## ZnNiGe2O6 [P21/c]
r2SCAN+U results
Zn 3d orbital occupancy per atom: 9.9
zinc 3d band centre (filled states only, valence band top at zero): -4.34 eV
Ni 3d orbital occupancy per atom: 8.2
nickel 3d band centre (filled states only, valence band top at zero): -2.23 eV
Ge 4s orbital occupancy per atom: 0.5
germanium 4s band centre (filled states only, valence band top at zero): -7.85 eV

## cubic rhodium triarsenide (RhAs3) [Im-3]
r²SCAN results
reflectivity at 450 nm: 53 %
reflectivity at 550 nm: 49 %
reflectivity at 633 nm: 49 %
reflectivity at 650 nm: 48 %

## Mn3FeSe6 [R3]
r²SCAN results
magnetisation μ0M: 0.40 T
electron spin polarisation at εF: 100 %

## monoclinic Hf2IrGe [P2_1/m]
r²SCAN results
mean Bader effective charge QB of Hf: 1.71 e
mean Bader effective charge QB of Ir: -2.26 e
mean Bader effective charge QB of Ge: -1.15 e

## HfTa6Sn6 [P6/mmm]
r²SCAN results
ΔEf: -0.11 eV atom⁻¹

## triclinic ordered GeSe0.25S0.75 [P-1]
r2SCAN+rVV10 results
zz component of the Se electric-field-gradient tensor in its principal axis system: -10.9 ×10²¹ V/m²
quadrupole asymmetry parameter for selenium: 0.19

## orthorhombic Pt5Cu6Au [Cmmm]
r²SCAN results
L*: 81
CIE a*: 5
color parameter b*: 2
colour coordinate C* (CIELAB): 5

## monoclinic Sr2GeSe4 [P2_1/m]
r2SCAN+rVV10 results
effective mass of holes in the b direction: 0.24 mₑ
effective hole mass mh along the reciprocal axis a*: 2.0 mₑ
mh* along c: 3.3 mₑ